Simulation summary

HSE06 predicts that Pb_Zn in sphalerite (zinc(II) sulfide) (1-in-16 replacement) (remark: doubtful: it includes the strain energy of another functional's geometry) has a substitutional energy of 2.1 eV.

r²SCAN+SOC gives a neutral Zr vacancy (site 3 of 3) in Zr3TiSeTe7 (P3m1) (36-atom cell) an electronic DOS in a window of about ±0.4 eV centered on the Fermi energy of 0.432 states/eV per atom.

PBEsol gives La3AuS6 (P-1) an atomic volume of 25 Å³/atom.

HSE06 gives the (11-20) face of rhombohedral BiAlS2 (R-3m, rhombohedral) (10.5 Å slab) a computed bandgap of 0.7 eV.

r2SCAN gives Ca3Cu2Mn2As4 (P-3m1) an electronic DOS in a window of about ±0.4 eV centered on the Fermi energy of 0.154 states/eV per atom and a largest on-site spin moment of 4.158 μB.

r²SCAN+D3(BJ) gives N_O (site 5 of 7) in monoclinic Ti3LaO7 (P2_1/m, monoclinic) (1-in-28 replacement) (remark: doubtful: a missing or small moment may come from starting with too little spin, or none) a substitutional energy of 2.7 eV.

PBEsol gives cubic ZnCo2Si (Fm-3m, cubic) a Fermi-surface average of v_F of 2.693 10⁵ m/s, an arithmetic mean of the Voigt and Reuss shear moduli of 79.32 GPa, a Hill-averaged Young's modulus of 213.1 GPa, an elastic constant C11 of 283.8 GPa, an elastic constant C12 of 198.5 GPa and an elastic constant C44 of 120.0 GPa.

r²SCAN+rVV10 gives Sn_Zn (site 3 of 4) in orthorhombic Zn2MgO3 (Amm2, orthorhombic) (1-in-8 replacement) a cell parameter a of 4.377 Å, a unit-cell parameter b of 3.449 Å, a lattice constant c of 18.40 Å, an average distance from the dopant site to its 5 nearest neighbors of 2.254 Å and a volumetric strain based on volume per atom of 4.144 %.

PBEsol predicts that B-type gadolinium(III) oxide has a largest on-site spin moment of 6.776 μB.

HSE06 predicts that the (101) surface of Ti4Fe (I4/m) (11.0 Å film) has an electron work function of 3.2 eV.

TM predicts that Ga_Co[0] in rhombohedral GaCo3Mg2 (R-3m, rhombohedral) (relative to the pure elements, supercell of 24 atoms) (remark: doubtful: it includes the strain energy of another functional's geometry) has an E_f of -0.5 eV.

PBEsol gives the (10-10) surface of ScPd2Ga (P63/mmc) (7.4 Å film) an electron work function of 4.0 eV.

r2SCAN gives the (10-10) face of trigonal PdPt2LaSi2 (P-3m1, trigonal) (10.9 Å slab) a specific surface energy of 1.7 J/m^2.

PBEsol predicts that Fe_Ni in tetragonal NiPt5P (P4/mmm, tetragonal) (1-in-4 replacement) (remark: doubtful) has an electronic DOS in a window of about ±0.4 eV centered on the Fermi energy of 0.928 states/eV per atom, a DOS spin polarization near E_F of -11.78 % and a largest on-site spin moment of 3.377 μB.

PBEsol gives Cd substituting for Ga in Ca5PdGa2 (Fmmm) (1 in 8) (remark: doubtful: the k-mesh, or the interpolation on it, may be too coarse) a cell parameter a of 10.58 Å, a unit-cell parameter b of 10.74 Å and a lattice constant c of 15.34 Å.

r2SCAN predicts that Lu substituting for Ba in 2H-BaNiO3 (P63/mmc) (1 in 6) has a substitutional energy of -0.5 eV.